Computed values

With r2SCAN, we obtain for PbMnCa (P4/nmm, #129) a max. atomic moment of 4.23 μ_B, a net magnetization of 0.00 T and a magnetic energy difference ΔE = E_other − E_FM (lowest-energy other order) of -210 meV per magnetic atom.

Calculations on CoZr₂Ge₂ (C2/m, #12) with r2SCAN yield a mean atomic volume of 16.9 Å^3/atom.

Calculations on thallous nitrite (TlNO₂) (C2/c, #15) with r2SCAN yield a computed E_g^dir of 2.31 eV.

Calculations on Lu₆AgC₂Bi (R3̄m, #166) with r2SCAN yield a formation enthalpy of -0.57 eV/atom.

Calculations on RhCo₂Se₄ (Imma, #74) with r2SCAN+rVV10 yield a formation enthalpy of -0.40 eV/atom.

Calculations on CrCaHO₂ (P4₂/mnm, #136) with r2SCAN+rVV10 yield a max. atomic moment of 2.17 μ_B, a net magnetization of 0.00 T and a magnetic energy difference ΔE = E_other − E_FM (lowest-energy other order) of -124 meV per magnetic atom.

Calculations on CuLiRb₂Cl₆ (P3̄m1, #164) with r2SCAN+rVV10 yield a max. atomic moment of 0.81 μ_B, a net magnetization of 0.00 T and a magnetic energy difference ΔE = E_other − E_FM (lowest-energy other order) of -24 meV per magnetic atom.

Calculations on RuC₃O₃Cl₂ (C2/m, #12) with r2SCAN+rVV10 yield a D_calc of 2.66 g/cm3, a decomposition energy ΔE_d (compound minus competing phases) of 53 meV per atom and an E_coh of 5.44 eV/atom.

Calculations on uranic oxide (UO₃) (P6₃/mmc, #194) with r2SCAN+rVV10 yield a formation enthalpy of -2.69 eV/atom. As measured, UO3 (γ) has a formation enthalpy of -1223.8 kJ/mol (298.15 K).

Calculations on YGaB₂O₆ (R3̄, #148) with r2SCAN yield a mean atomic volume of 10.1 Å^3/atom.

Calculations on AlZn₂CuSe₄ (I4̄, #82) with DD-r2SCANH with spin-orbit coupling yield a computed bandgap energy of 2.45 eV.

With r2SCANh, we obtain for PdBiO₂Br (I4mm, #107) a magnetization M of 0.00 μB/atom.

With r2SCAN, we obtain for Mn₂ZnLiS₄ (Pc, #7) a D_calc of 3.14 g/cm3, a decomposition energy ΔE_d (compound minus competing phases) of 80 meV per atom, an E_coh of 3.69 eV/atom and a density of states at the Fermi level of 0.38 per eV per atom.

Calculations on Cd₄CsAs₃ (R3̄m, #166) with HSE06 yield a computed E_g^dir of 0.08 eV, a D_calc of 5.88 g/cm3 and a decomposition energy ΔE_d (compound minus competing phases) of 8 meV per atom.

Calculations on InMn₂CuTe₄ (I4̄2m, #121) with r2SCAN yield a D_calc of 5.39 g/cm3 and an E_coh of 3.20 eV/atom.

Calculations on Mg₃CuLuS₅ (Cmcm, #63) with r2SCAN yield a mean atomic volume of 18.0 Å^3/atom.